{"formula": "amorphous InGaZnO4", "case": "Zn atom (bonded to 5 O; 3.15 Å from the defect) at an O vacancy (charge 0; the missing O was bonded to 2 Ga and 1 Zn; nearest metals Ga at 1.6 Å, Zn at 1.6 Å, Ga at 1.7 Å, Zn at 3.1 Å and In at 3.3 Å)", "xc": "r2SCAN", "remark": "such values missed their lab check; a learned potential made the glass", "C_Q(⁶⁷Zn) [MHz]": 18.7, "quadrupole asymmetry parameter η": 0.28}